{"compound": "aqueous Si–N bond cleavage by H₃PO₄ at a Si(OH)-NH corner site of the Si₄(NH)₆ cage model of silicon nitride (other corners H-terminated)", "system": "explicit solvation by 3 further H2O, 1 mol dm⁻³ etchant, by an associative mechanism", "method": "r2SCAN-D4/SMD//B3LYP-D4", "remark": "this method missed its lab check", "Gibbs free energy of the fourth intermediate (adduct) relative to the separated reactants at 25 °C [kJ mol⁻¹]": -36.9, "ΔG(TS3, Si–N cleavage) vs. separated reactants at 25 °C [kJ mol⁻¹]": -35.4}